DFT results

H3PO4-assisted hydrolysis of the Si–N bond in the silicon nitride cluster model Si(NH2)F2-N(SiH3)2 in aqueous solution, 3 added explicit waters, c(etchant) = 1 mol/L, along the associative path by PBE0-D3(BJ)/SMD//B3LYP-D4 (remark: this method missed its lab check; probably overstates the barrier, as another protonated group would leave first; another of the molecules may react from a side branch more easily; ωB97M-V's Si-N barriers are far below those from measured etch rates) -> largest free energy barrier at 25 °C measured from the reactants or any preceding minimum 39.6 kJ mol⁻¹, log10 of the Eyring rate constant per bond (s⁻¹) at 25 °C and 1 M etchant 5.9
aqueous cleavage of the Si-Si bond of SiF-Si under the dimer of a nine-atom cage cut from Si(100) and capped with H (a cluster model of silicon) by water, alternative associative route rather than the lowest found, in neat water with 3 additional explicit waters by ωB97M-V/SMD//B3LYP-D4 (remark: this method missed its lab check; rough, as a constrained structure stands in for a saddle) -> largest free energy barrier at 25 °C measured from the reactants or any preceding minimum 102.7 kJ mol⁻¹
the aqueous cleavage of the Si-O bond of Si(OSiH3)3-OSiH3 (a cluster model of SiO2) by HF2⁻ with NH4⁺, 3 further explicit waters, etchant at 1 mol/L, its parts already together, associative path by PBE0-D3(BJ)/SMD//B3LYP-D4 (remark: this method missed its lab check) -> largest free energy barrier at 25 °C measured from the reactants or any preceding minimum 62.4 kJ mol⁻¹, log10 of the reaction rate per bond in 1/s from the Eyring equation at 25 °C with the preassociated etchant complex at 1 M 1.9
hydrolytic cleavage of the silicon–oxygen bond of the SiO2 model compound Si(OH)3-OSi(OSiH3)3 by H2O in an aqueous medium, alternative associative route rather than the lowest found, in neat water with 3 additional explicit waters by ωB97M-V/C-PCM//B3LYP-D4 (remark: this method missed its lab check) -> largest free energy barrier at 25 °C measured from the reactants or any preceding minimum 85.4 kJ mol⁻¹
reaction Si(OSiH3)(OH)2-OH + HO2⁻ (aq, Si-O cleavage, anion O-O bond kept, SiO2 cluster model), 3 added explicit waters, c(etchant) = 1 mol/L, along the associative path by ωB97M-V/SMD//B3LYP-D4 (remark: this method missed its lab check) -> largest free energy barrier at 25 °C measured from the reactants or any preceding minimum 71.0 kJ mol⁻¹, log10 of the Eyring rate constant per bond (s⁻¹) at 25 °C and 1 M etchant 0.4, common logarithm of the per-bond second-order rate constant k2 in L mol⁻¹ s⁻¹ (Eyring theory, 25 °C, infinite dilution) 3.2
Si–O bond cleavage by aqueous H2PO4⁻ in the low-k organosilicate cluster model Si(CH3)2(OH)-OSi(OH)3, 3 added explicit waters, c(etchant) = 1 mol/L, along the associative path by LC-ωPBE-D3(BJ)/SMD//B3LYP-D4 (remark: this method missed its lab check; a lower path may exist) -> largest free energy barrier at 25 °C measured from the reactants or any preceding minimum 101.2 kJ mol⁻¹, log10 of the Eyring rate constant per bond (s⁻¹) at 25 °C and 1 M etchant -4.9
reaction in which two HF molecules split the Si–O bond of Si(CH3)(OH)2–OSi(OH)3 (a cluster model of a low-dielectric-constant organosilicate) in water, 3 additional explicit water molecules, 1 M preassociated etchant, associative pathway by LC-ωPBE-D3(BJ)/SMD//B3LYP-D4 (remark: this method missed its lab check) -> largest free energy barrier at 25 °C measured from the reactants or any preceding minimum 70.1 kJ mol⁻¹, log10 of the reaction rate per bond in 1/s from the Eyring equation at 25 °C with the preassociated etchant complex at 1 M 0.5
the aqueous cleavage of the Ta-O bond of TaO(OH)2-OTaO(OH)2 (a cluster model of Ta2O5) by HCl, 3 further explicit waters, etchant at 1 mol/L, its parts already together, a path on which the metal first binds the new group by PBE0-D3(BJ)/SMD//B3LYP-D4 (remark: this method missed its lab check; rough, as its top isn't a saddle; the metal has fewer neighbors than in many solids, so may react far more easily than its film; the metal may hold too few waters; ωB97M-V's barriers on metals are below measured ones; forms with a further bridge, which can be much lower, were left out) -> Gibbs energy of activation at 25 °C taken as the largest increase from the reactants or any preceding minimum on or off the reaction path 58.3 kJ mol⁻¹, log10 of the reaction rate per bond in 1/s from the Eyring equation at 25 °C with the preassociated etchant complex at 1 M 2.6
wet-etch step in which liquid water breaks the Si-H bond of the silicon model cluster Si(SiH3)3-H, associative mechanism, in pure water, 4 extra water molecules treated explicitly by r2SCAN-D4/SMD//B3LYP-D4 (remark: this method missed its lab check) -> largest free energy barrier at 25 °C measured from the reactants or any preceding minimum 111.1 kJ mol⁻¹, log₁₀(k_TST/s⁻¹) per bond (pure H₂O, 25 °C) -6.7
Si-Ge bond oxidation by H2O2 + HCl in water (SiGe, cluster model Si(GeH3)3-GeH3), 1 mol dm⁻³ preassociated etchant, 3 further water molecules treated explicitly, oxidation in one elementary step by LC-ωPBE-D3(BJ)/SMD//B3LYP-D4 (remark: this method missed its lab check; ωB97M-V's barriers for Ge and SiGe are far above those from measured etch rates) -> largest free energy barrier at 25 °C measured from the reactants or any preceding minimum 178.8 kJ mol⁻¹, log10 of the reaction rate per bond in 1/s from the Eyring equation at 25 °C with the preassociated etchant complex at 1 M -18.5
the aqueous oxidation of the Si-Si bond of SiH(OSiH3)2-SiH3 (a cluster model of silicon's native oxide) by H2O2 with F⁻, 3 further explicit waters, etchant at 1 mol/L, its parts already together, multistep oxidation by ωB97M-V/C-PCM//B3LYP-D4 (remark: this method missed its lab check) -> largest free energy barrier at 25 °C measured from the reactants or any preceding minimum 70.1 kJ mol⁻¹, log10 of the reaction rate per bond in 1/s from the Eyring equation at 25 °C with the preassociated etchant complex at 1 M 0.5
F⁻-induced Si–C bond scission in Si(OH)3–CH3 (low-k SiCOH cluster model) in aqueous solution, 1 additional explicit water molecule(s), etchant 1 mol/L, associative pathway by LC-ωPBE-D3(BJ)/SMD//B3LYP-D4 (remark: this method missed its lab check; B3LYP-D4 and ωB97M-V disagree, so the saddle may be misplaced; with so few waters the barrier may be far off) -> largest free energy barrier at 25 °C measured from the reactants or any preceding minimum 149.8 kJ mol⁻¹, log10 of the Eyring rate constant per bond (s⁻¹) at 25 °C and 1 M etchant -13.5
the aqueous cleavage of the Si-Sb bond of SiF3-SbH2 (a cluster model of antimony-doped silicon) by HF, 3 further explicit waters, etchant at 1 mol/L, associative path by r2SCAN-D4/SMD//B3LYP-D4 (remark: this method missed its lab check) -> largest free energy barrier at 25 °C measured from the reactants or any preceding minimum 53.4 kJ mol⁻¹, log10 of the Eyring rate constant per bond (s⁻¹) at 25 °C and 1 M etchant 3.4
Si-H cleavage step SiH3-H + HF + H3O⁺ in water, 3 extra explicit H2O, [preassociated etchant] = 1 M, direct route, no adduct by PBE0-D3(BJ)/SMD//B3LYP-D4 (remark: this method missed its lab check) -> largest free energy barrier at 25 °C measured from the reactants or any preceding minimum 91.7 kJ mol⁻¹, log10 of the reaction rate per bond in 1/s from the Eyring equation at 25 °C with the preassociated etchant complex at 1 M -3.3
aqueous Ga–Sb oxidation reaction between Br2 and the Ga(OH)2(H2O)–SbH2 molecular cluster model of GaSb, 3 additional explicit water molecules, 1 M etchant, single-step oxidation, alternative to the lowest pathway found by ωB97M-V/C-PCM//B3LYP-D4 (remark: this method missed its lab check; the metal has fewer neighbors than in many solids, so may react far more easily than its film; the metal may hold too few waters; ωB97M-V's barriers on metals are below measured ones) -> largest free energy barrier at 25 °C measured from the reactants or any preceding minimum 29.5 kJ mol⁻¹
Si–H bond-breaking reaction of silicon with HF in aqueous media (cluster model: SiH(SiH3)2–H), 1 extra explicit H2O, 1 M etchant, direct path, no adduct by PBE0-D3(BJ)/SMD//B3LYP-D4 (remark: this method missed its lab check) -> largest free energy barrier at 25 °C measured from the reactants or any preceding minimum 143.0 kJ mol⁻¹, log10 of the Eyring rate constant per bond (s⁻¹) at 25 °C and 1 M etchant -12.3